| crystal | system | method | remark | F 1s BE shift (reference: F attached to Si in SiF₄ vapor) [eV] |
|---|---|---|---|---|
| monoclinic HfO₂ with a fluorinated (001) face carrying bridging fluorine at an areal density of 7.6 nm⁻² | F atom (bonded to Si, and to Hf of the surface; one of 2 alike) of intact adsorbed SiF4, adsorbed at an areal density of 0.95/nm² | PBEsol ΔSCF on r2SCAN+rVV10 geometries | not checked against measurements; one of several forms of this termination; the surface is metastable, as it has a lower form; at best metastable, as a reacted form is lower | -3.13 |